ordered Hf0.5Zr0.5O2 (Pc, #7), W–H complex (W_Hf–H_i), polar orthorhombic phase, Hf and Zr in alternate (001) planes, charge 0, spin 1/2, about C1 symmetry, nucleus: W with 1 H at 1.65 Å and 7 O at 2.05 to 2.22 Å, part of the defect and with the most spin by PBEsol on HSE06 geometries (remark: transition-metal guests' couplings missed their lab check; the orbital term is left out, and may be large; the isotropic part lacks core polarization) -> ¹⁸³W anisotropic HFCC (A∥ − A_iso)/2 -33.3 MHz
GaAs, W-for-Ga substitution (WGa), charge 0, spin 1/2, about D2d symmetry, nucleus: W with 4 As at 2.45 Å, part of the defect and with the most spin by DD-PBE0 on HSE06 geometries (remark: transition-metal guests' couplings missed their lab check; the ground state is unsure; the orbital term is left out, and may be large; the isotropic part lacks core polarization) -> ¹⁸³W anisotropic HFCC (A∥ − A_iso)/2 20.5 MHz